1. Fe3Co4Pd3 [P3m1]: PBEsol average DOS within approximately ±0.4 eV of the Fermi level 1.108 states/eV per atom, spin polarization around the Fermi energy -57.43 %, maximum local spin moment 2.696 μB